r²SCAN predicts that AgAs2Na5S8 (#6) (-1.5% strain applied along the [010] axis) (remark: doubtful) has a CBM effective mass of 0.46 m_e.

r²SCAN+D3(BJ) gives Mg2Al2Se5 (P-3m1) a CBM effective mass of 0.21 m_e.

r²SCAN predicts that Ge5NiPt4Ti5 (#160) (under an applied pressure of 3 GPa) has a CBM effective mass of 2.35 m_e.

HSE06 gives BaCaMo2O8 (I-4) a CBM effective mass of 2.31 m_e.

PBEsol+D3(BJ) predicts that hydrogen bromide phase III (+2.4% biaxial (001) strain at constant perpendicular cell length) has a CBM effective mass of 0.37 m_e.

r²SCAN predicts that In2O4Yb (#12) has a CBM effective mass of 0.26 m_e.

TASK predicts that Ba2MgS3 (#164) has a CBM effective mass of 0.45 m_e.

optB88-vdW gives InSc4N5 (I4/m) (+1.5% biaxial strain in the (001) plane) (remark: doubtful) a CBM effective mass of 0.58 m_e.

MS1 gives Au3C6CoN6 (#162) a CBM effective mass of 1.56 m_e.

mTASK predicts that C14H24Si2 (C2/m) (remark: doubtful) has a CBM effective mass of 3.71 m_e.

GGA-PBEsol predicts that CsKO4Os (#82) has a CBM effective mass of 3.31 m_e.

rev-vdW-DF2 predicts that SbAsSe4 (P-1) (remark: doubtful: this method may have relaxed the cell to another structure than the given one) has a CBM effective mass of 0.23 m_e.